[r2SCAN meta-GGA] PtGeO4 (space group P2/m, No. 10): shear modulus G = 116 GPa, Young's modulus (Y) = 302 GPa, Poisson's ratio (μ) = 0.30, mass per unit volume = 9.08 g cm⁻³, bulk modulus B = 243 GPa, Ranganathan–Ostoja-Starzewski anisotropy index = 3.7
[r2SCAN meta-GGA] ordered AuIn1.5Al0.5 (space group P-4m2, No. 115): product of resistivity and electron mean free path along the least favourable axis = 12.5 ×10⁻¹⁶ Ω m²
[r2SCAN meta-GGA] Zr(AsO4)F (space group C2/m, No. 12): hole eff. mass (2° from ab-plane normal) = 3.3 m0, effective mass of holes at 2° to the a-axis = 12 m0, m_h* (∥ b) = 22 m0
[r2SCAN+rVV10] NH4SbF6 (space group C2/c, No. 15): VB1–VB2 splitting = 0.00 eV
[r2SCAN shifted to the HSE06 gap with spin–orbit coupling] Bi2Ge2Se5 (space group P-3m1, No. 164): long-wavelength refractive index = 5.27, high-frequency relative permittivity = 27.8, real refractive index (589 nm) = 5.49, optical anisotropy Δn in the long-wavelength limit = 0.389, birefringence at a wavelength of 589 nm = 0.181, lowest photon energy with direct absorption coefficient α_dir ≥ 1 μm⁻¹ = 0.58 eV
[r2SCAN meta-GGA] Rb2GeF4 (space group Cmcm, No. 63): effective mass of electrons = 1.10 m0
[r2SCAN meta-GGA] BaPdIn2 (space group Cmcm, No. 63): ω_p = 3.80 eV, Fermi velocity v_F (rms) = 5.92 ×10⁵ m/s, ρλ = 21.2 ×10⁻¹⁶ Ω m², lowest Drude plasma frequency = 3.68 eV, plasma frequency along the direction where it is highest = 3.89 eV, ρ × λ (best axis) = 20.6 ×10⁻¹⁶ Ω m²
[r2SCAN+U] CsUI6 (space group R-3): mean atomic volume = 48.0 Å^3/atom
[r2SCAN meta-GGA] Rb2NaAl2(PO4)3 (space group P21/c, No. 14): n(Rb 4p) per atom summed over filled states = 6.0, normalized first moment of the occupied Rb 4p projected density of states about the VBM = -8.59 eV, n(Al 3p) per atom summed over filled states = 0.7, normalized first moment of the occupied Al 3p projected density of states about the VBM = -5.22 eV, n(P 3p) per atom summed over filled states = 1.1, normalized first moment of the occupied P 3p projected density of states about the VBM = -5.20 eV
[r2SCAN+U] Cu2FeF6 (space group P21/c, No. 14): C46 = 1.5 GPa
[r2SCAN meta-GGA] CePdIn4 (space group Cmcm): heat of formation = -0.60 eV atom⁻¹
[r2SCAN meta-GGA] Sc3As (space group Pnma, No. 62): volume-specific absorption cross-section σ_abs/V of a small sphere in H₂O (400–700 nm) = 21 μm²/μm³, volume-specific absorption cross-section σ_abs/V of a small sphere in H₂O (700–1350 nm) = 6.6 μm²/μm³
[r2SCAN+rVV10] Er6IrI10 (space group P-1): closest Er–Ir contact distance = 2.61 Å, closest Er–I contact distance = 2.98 Å
[r2SCAN+rVV10] C15H14O5 (space group P-1, No. 2): heat of formation = -0.27 eV atom⁻¹
[r2SCAN meta-GGA] h-YInO3: bandgap pressure coefficient α_P = 23.4 meV/GPa, calculated V(dE_g/dV) = -3.71 eV, calculated hydrostatic deformation potential of the lowest direct gap (dE/d ln V) = -4.01 eV, bulk modulus B = 158 GPa
[r2SCAN+rVV10] AuBiSb2 (space group C2/m, No. 12): ω_p = 7.20 eV, Fermi velocity v_F (rms) = 11.4 ×10⁵ m/s, ρλ = 11.5 ×10⁻¹⁶ Ω m², lowest Drude plasma frequency = 6.26 eV, plasma frequency along the direction where it is highest = 8.29 eV, ρ × λ (best axis) = 8.82 ×10⁻¹⁶ Ω m²